Simulation summary

We ran a collision-limit estimate on r2SCAN-D4//PBE0-D3(BJ) on the gas-phase reaction Cr(CO)5(NCMe) → Cr(CO)4(NCMe) + CO (NCMe: acetonitrile) (remark: not checked against measurements) and found that its maximum possible log10 k∞ at 200 °C, k∞ in s⁻¹ is 0.6, its maximum possible log10 k∞ at 300 °C, k∞ in s⁻¹ is 3.8 and its maximum possible log10 k∞ at 400 °C, k∞ in s⁻¹ is 6.1.
When the gas-phase reaction AlHMe2 → AlHMe + Me is calculated with a collision-limit estimate on ωB97M(2)//PBE0-D3(BJ) (remark: not checked against measurements), the maximum possible log10 k∞ at 200 °C, k∞ in s⁻¹ is -20.8, the maximum possible log10 k∞ at 300 °C, k∞ in s⁻¹ is -14.0 and the maximum possible log10 k∞ at 400 °C, k∞ in s⁻¹ is -9.2.
When the gas-phase reaction RuBr2 → RuBr + Br is calculated with a collision-limit estimate on CCSD(T)//PBE0-D3(BJ) (remark: not checked against measurements; spin-orbit coupling is treated only roughly; the program warned about an electronic state), the maximum possible log10 k∞ at 200 °C, k∞ in s⁻¹ is -21.9, the maximum possible log10 k∞ at 300 °C, k∞ in s⁻¹ is -15.2 and the maximum possible log10 k∞ at 400 °C, k∞ in s⁻¹ is -10.5.
We ran a collision-limit estimate on r2SCAN-D4//PBE0-D3(BJ) on the gas-phase reaction Mo(SiH3)F5 → MoF5 + SiH3 (remark: not checked against measurements) and found that its maximum possible log10 k∞ at 200 °C, k∞ in s⁻¹ is 7.2, its maximum possible log10 k∞ at 300 °C, k∞ in s⁻¹ is 9.2 and its maximum possible log10 k∞ at 400 °C, k∞ in s⁻¹ is 10.5.
When the gas-phase reaction GaCp → Ga + Cp is calculated with a collision-limit estimate on PBE0-D3(BJ) (remark: not checked against measurements), the maximum possible log10 k∞ at 200 °C, k∞ in s⁻¹ is -20.8, the maximum possible log10 k∞ at 300 °C, k∞ in s⁻¹ is -14.1 and the maximum possible log10 k∞ at 400 °C, k∞ in s⁻¹ is -9.4.
When the gas-phase reaction Co(CO)2(NO)(CNMe) → Co(CO)2(NO) + CNMe (CNMe: methyl isocyanide) is calculated with a collision-limit estimate on ωB97M-V//PBE0-D3(BJ) (remark: not checked against measurements; the functionals disagree widely; spin-contaminated), the maximum possible log10 k∞ at 200 °C, k∞ in s⁻¹ is 3.2, the maximum possible log10 k∞ at 300 °C, k∞ in s⁻¹ is 5.8 and the maximum possible log10 k∞ at 400 °C, k∞ in s⁻¹ is 7.7.
When the gas-phase reaction WMe5 → WMe4 + Me is calculated with a collision-limit estimate on ωB97M(2)//PBE0-D3(BJ) (remark: not checked against measurements), the maximum possible log10 k∞ at 200 °C, k∞ in s⁻¹ is -2.3, the maximum possible log10 k∞ at 300 °C, k∞ in s⁻¹ is 1.2 and the maximum possible log10 k∞ at 400 °C, k∞ in s⁻¹ is 3.7.
We ran a collision-limit estimate on ωB97M(2)//PBE0-D3(BJ) on the gas-phase reaction InF3(NH3) → InF3 + NH3 (remark: not checked against measurements) and found that its maximum possible log10 k∞ at 200 °C, k∞ in s⁻¹ is 1.5, its maximum possible log10 k∞ at 300 °C, k∞ in s⁻¹ is 4.2 and its maximum possible log10 k∞ at 400 °C, k∞ in s⁻¹ is 6.1.
When the gas-phase reaction PH2Ph → PH2 + Ph is calculated with a collision-limit estimate on ωB97M(2)//PBE0-D3(BJ) (remark: not checked against measurements; a structure keeps a stray imaginary mode), the maximum possible log10 k∞ at 200 °C, k∞ in s⁻¹ is -20.8, the maximum possible log10 k∞ at 300 °C, k∞ in s⁻¹ is -14.0 and the maximum possible log10 k∞ at 400 °C, k∞ in s⁻¹ is -9.2.
When the gas-phase reaction TaO(OMe)3 → TaO(OMe)2 + OMe is calculated with a collision-limit estimate on CCSD(T)//PBE0-D3(BJ) (remark: not checked against measurements), the maximum possible log10 k∞ at 200 °C, k∞ in s⁻¹ is -33.7, the maximum possible log10 k∞ at 300 °C, k∞ in s⁻¹ is -24.4 and the maximum possible log10 k∞ at 400 °C, k∞ in s⁻¹ is -17.8.
We ran a collision-limit estimate on PBE0-D3(BJ) on the gas-phase reaction HfCl2(OH)2 → HfCl(OH)2 + Cl (remark: not checked against measurements) and found that its maximum possible log10 k∞ at 200 °C, k∞ in s⁻¹ is -39.1, its maximum possible log10 k∞ at 300 °C, k∞ in s⁻¹ is -29.4 and its maximum possible log10 k∞ at 400 °C, k∞ in s⁻¹ is -22.6.
When the gas-phase reaction GaPhCl2 → GaCl2 + Ph is calculated with a collision-limit estimate on CCSD(T)//PBE0-D3(BJ) (remark: not checked against measurements), the maximum possible log10 k∞ at 200 °C, k∞ in s⁻¹ is -20.9, the maximum possible log10 k∞ at 300 °C, k∞ in s⁻¹ is -13.8 and the maximum possible log10 k∞ at 400 °C, k∞ in s⁻¹ is -8.8.
When the gas-phase reaction [InH]2 → 2 InH is calculated with a collision-limit estimate on CCSD(T)//PBE0-D3(BJ) (remark: not checked against measurements), the maximum possible log10 k∞ at 200 °C, k∞ in s⁻¹ is 3.5, the maximum possible log10 k∞ at 300 °C, k∞ in s⁻¹ is 5.6 and the maximum possible log10 k∞ at 400 °C, k∞ in s⁻¹ is 7.1.
We ran a collision-limit estimate on CCSD(T)//PBE0-D3(BJ) on the gas-phase reaction Zn(vinyl)Cl → ZnCl + vinyl (remark: not checked against measurements) and found that its maximum possible log10 k∞ at 200 °C, k∞ in s⁻¹ is -20.8, its maximum possible log10 k∞ at 300 °C, k∞ in s⁻¹ is -14.0 and its maximum possible log10 k∞ at 400 °C, k∞ in s⁻¹ is -9.2.
When the gas-phase reaction Zn(guan)2 → Zn(guan) + guan (guan: N,N'-diisopropyl-2-dimethylamidoguanidinato) is calculated with a collision-limit estimate on ωB97M(2)//PBE0-D3(BJ) (remark: not checked against measurements), the maximum possible log10 k∞ at 200 °C, k∞ in s⁻¹ is -20.9, the maximum possible log10 k∞ at 300 °C, k∞ in s⁻¹ is -13.4 and the maximum possible log10 k∞ at 400 °C, k∞ in s⁻¹ is -8.2.
We ran a collision-limit estimate on r2SCAN-D4//PBE0-D3(BJ) on the gas-phase reaction V(vinyl)Cl3 → VCl3 + vinyl (remark: not checked against measurements) and found that its maximum possible log10 k∞ at 200 °C, k∞ in s⁻¹ is -5.6, its maximum possible log10 k∞ at 300 °C, k∞ in s⁻¹ is -1.4 and its maximum possible log10 k∞ at 400 °C, k∞ in s⁻¹ is 1.6.
We ran a collision-limit estimate on CCSD(T)//PBE0-D3(BJ) on the gas-phase reaction AsH2(iBu) → AsH2 + iBu (remark: not checked against measurements) and found that its maximum possible log10 k∞ at 200 °C, k∞ in s⁻¹ is -9.3, its maximum possible log10 k∞ at 300 °C, k∞ in s⁻¹ is -4.4 and its maximum possible log10 k∞ at 400 °C, k∞ in s⁻¹ is -0.9.
When the gas-phase reaction WO2Cl2 → WOCl2 + O is calculated with a collision-limit estimate on r2SCAN-D4//PBE0-D3(BJ) (remark: not checked against measurements; a ground state's spin is unsure), the maximum possible log10 k∞ at 200 °C, k∞ in s⁻¹ is -59.1, the maximum possible log10 k∞ at 300 °C, k∞ in s⁻¹ is -45.7 and the maximum possible log10 k∞ at 400 °C, k∞ in s⁻¹ is -36.2.
We ran a collision-limit estimate on ωB97M-V//PBE0-D3(BJ) on the gas-phase reaction Zn(mmp)2 → Zn(mmp) + mmp (mmp: 1-methoxy-2-methyl-2-propoxo) (remark: not checked against measurements; unsure, as CCSD(T) disagrees) and found that its maximum possible log10 k∞ at 200 °C, k∞ in s⁻¹ is -23.1, its maximum possible log10 k∞ at 300 °C, k∞ in s⁻¹ is -15.3 and its maximum possible log10 k∞ at 400 °C, k∞ in s⁻¹ is -9.8.
We ran a collision-limit estimate on ωB97M-V//PBE0-D3(BJ) on the gas-phase reaction InH3(py) → InH3 + pyridine (py: pyridine) (remark: not checked against measurements) and found that its maximum possible log10 k∞ at 200 °C, k∞ in s⁻¹ is 8.4, its maximum possible log10 k∞ at 300 °C, k∞ in s⁻¹ is 9.9 and its maximum possible log10 k∞ at 400 °C, k∞ in s⁻¹ is 11.0.
We ran a collision-limit estimate on PBE0-D3(BJ) on the gas-phase reaction WBr6 → WBr5 + Br (remark: not checked against measurements; spin-orbit coupling is treated only roughly) and found that its maximum possible log10 k∞ at 200 °C, k∞ in s⁻¹ is 2.6, its maximum possible log10 k∞ at 300 °C, k∞ in s⁻¹ is 5.2 and its maximum possible log10 k∞ at 400 °C, k∞ in s⁻¹ is 7.0.
We ran a collision-limit estimate on CCSD(T)//PBE0-D3(BJ) on the gas-phase reaction HfCl3(StBu) → HfCl3 + StBu (remark: not checked against measurements) and found that its maximum possible log10 k∞ at 200 °C, k∞ in s⁻¹ is -22.8, its maximum possible log10 k∞ at 300 °C, k∞ in s⁻¹ is -15.4 and its maximum possible log10 k∞ at 400 °C, k∞ in s⁻¹ is -10.3.
We ran a collision-limit estimate on ωB97M(2)//PBE0-D3(BJ) on the gas-phase reaction HfF(NMe2)3 → HfF(NMe2)2 + NMe2 (remark: not checked against measurements) and found that its maximum possible log10 k∞ at 200 °C, k∞ in s⁻¹ is -23.8, its maximum possible log10 k∞ at 300 °C, k∞ in s⁻¹ is -16.2 and its maximum possible log10 k∞ at 400 °C, k∞ in s⁻¹ is -10.9.
We ran a collision-limit estimate on ωB97M(2)//PBE0-D3(BJ) on the gas-phase reaction [In(NMe2)3]2 → 2 In(NMe2)3 (remark: not checked against measurements) and found that its maximum possible log10 k∞ at 200 °C, k∞ in s⁻¹ is -1.9, its maximum possible log10 k∞ at 300 °C, k∞ in s⁻¹ is 1.9 and its maximum possible log10 k∞ at 400 °C, k∞ in s⁻¹ is 4.6.